Q: What does DFT-PBEsol give for NbSe2 in P63/mmc, #194 (wavelength: 633, thickness: 10)?
A: The average C_abs/V of a small sphere in water (λ = 400–700 nm) is 7.1 μm² per μm³, the average C_abs/V of a small sphere in water (λ = 700–1350 nm) is 5.0 μm² per μm³ and the ⟨ε_2^inter⟩ (λ = 800–2500 nm) is 3.7.

Q: What does DFT-r2SCAN give for Sr2AlNbO6 in Fm-3m?
A: The cell volume per atom is 11.8 Å^3/atom.

Q: What does r2SCAN+rVV10 give for HfGeS3 in R3c, #161?
A: The E_form is -1.07 eV atom⁻¹.

Q: What does Boltzmann equation in PET-MAD, on a structure that the potential relaxed and DFT didn't give for K3Cu7O5 in P-62c, #190 (temperature: 300)?
A: The mean lattice thermal conductivity κ_L at 300 K (BTE, machine learning potential) is 1.23 W/m·K, the largest principal value of the lattice thermal conductivity tensor at 300 K (machine learning interatomic potential, phonon BTE) is 1.35 W/m·K, the lattice contribution to the thermal conductivity at 300 K, minimized over direction (Boltzmann equation, ML interatomic potential) is 0.99 W/m·K, the κ_ph anisotropy ratio (max/min, 300 K, MLFF + BTE) is 1.36, the average isotopically pure lattice thermal conductivity at 300 K (BTE, machine-learning potential) is 1.24 W/m·K and the average phonon linewidth-to-frequency ratio at 300 K from the Boltzmann transport equation with a machine-learned interatomic potential is 4.31 %.

Task: estimate the phonons at Γ and the response to a field (r2SCAN) result for ZnSb2 in P21/c, #14 (temperature: 600, bands: hse06, carriers: electrons, doping: 19).
Answer: relative permittivity ε_r (static, AMSET input) 15.0 and effective polar phonon energy 17 meV

Q: What does r2SCAN+U give for NH4CuSO3 in R-3?
A: The E_form is -0.85 eV atom⁻¹.

Q: What does DFT-r2SCAN give for CaScAsSe in R3m, #160?
A: The net magnetic moment μ is 0.00 μ_B/atom.

Task: estimate the DFT-r2SCAN result for LiBa3CeMgCd4As7 in R3m, #160.
Answer: E_form -0.97 eV atom⁻¹

Q: What does DFT-r2SCAN give for Ag2MgSiS4 in Pmn21, #31?
A: The modulus of elasticity in shear is 17 GPa and the elastic modulus (E) is 47 GPa.

Q: What does DFT-r2SCAN give for Zr2BeBC2 in R-3m?
A: The cell volume per atom is 10.9 Å^3/atom.

Task: estimate the DFT-r2SCAN result for CoCuSi in Pnma, #62 (spin-unpolarized).
Answer: mass per unit volume 7.62 g/cm3, crystal binding energy relative to isolated atoms 4.60 eV atom⁻¹ and density of states at the Fermi energy 0.449 per eV per atom

Q: What does r2SCAN+rVV10 give for a (001) slab of In5SbTe4 in I4/mmm, #139?
A: The WF is 4.21 eV.